DFT results

As4 Si3 (P-43m), under uniaxial strain of -3% in the [111] direction; PET-MAD-S 1.6 (machine-learned potential); volume 21 Å³/atom
Y4Al5Zn (Amm2), -0.5% uniaxial strain along [100]; MACE-MPA-0 (machine-learned potential); volume 22 Å³/atom
Co1 Ni2 Pt1 Si4 (Amm2), Amm2 ordering, 50% unlike pairs; r2SCAN; volume 12 Å³/atom
La1 Mn1 O6 Sb1 (P312), (0001)-plane biaxial strain: +2%; HSE06; largest spin moment on one atom 2.801 μB
Au1 Ca2 Ga1 Se4 (I-42m); r2SCAN; volume 30 Å³/atom
rhodochrosite (MnCO3) (R-3c), -2% uniaxial strain along [0001]; LDA; largest spin moment on one atom 4.498 μB; vs lab value: unstrained MnCO3 (calcite, R-3c): ordered moment 5 μB (for Mn)
Ga1 Ni1 Sc1 (P-62m), under uniaxial strain of -1.5% in the [1-100] direction; r2SCAN; volume 15 Å³/atom
silver aluminium sulfide (AgAlS2) (Pna2_1); WC; theoretical smallest direct gap 1.958 eV; vs lab value: AgAlS2 (chalcopyrite, I-42d): band gap 3.13 eV